DFT results

chalcopyrite CuBSe2 [No. 122] by an optimally tuned hybrid (PBE-based, with a spin-orbit correction) -> theoretical direct–fundamental bandgap difference (optimally tuned hybrid functional) 0.00 eV
C4 Mg1 O1 Si4 [No. 156] by an optimally tuned hybrid (PBE-based) -> theoretical direct–fundamental bandgap difference (optimally tuned hybrid functional) 1.17 eV, optimally tuned αSR 29.1 %, second central moment of the Wannier function used in the tuning procedure 1.98 Å²
CdZn4S5 [I-4] by an optimally tuned hybrid (PBE-based, with a spin-orbit correction) -> theoretical direct–fundamental bandgap difference (optimally tuned hybrid functional) 0.00 eV
Ruddlesden-Popper Sr2TiO4 by an optimally tuned hybrid (PBE-based, with a spin-orbit correction) -> theoretical direct–fundamental bandgap difference (optimally tuned hybrid functional) 0.16 eV
Br1 S1 Sb1 [No. 62] by an optimally tuned hybrid (PBE-based, with a spin-orbit correction) -> theoretical direct–fundamental bandgap difference (optimally tuned hybrid functional) 0.15 eV
Ge3 O8 Pt1 [No. 113] by an optimally tuned hybrid (PBE-based, with a spin-orbit correction) -> theoretical direct–fundamental bandgap difference (optimally tuned hybrid functional) 0.00 eV
H2 I1 Sc1 [No. 164] by an optimally tuned hybrid (PBE-based, with a spin-orbit correction) -> theoretical direct–fundamental bandgap difference (optimally tuned hybrid functional) 0.21 eV
Na2CaP2O7 [P-1] by an optimally tuned hybrid (PBE-based) -> theoretical direct–fundamental bandgap difference (optimally tuned hybrid functional) 0.05 eV, optimally tuned αSR 37.4 %, second central moment of the Wannier function used in the tuning procedure 0.93 Å²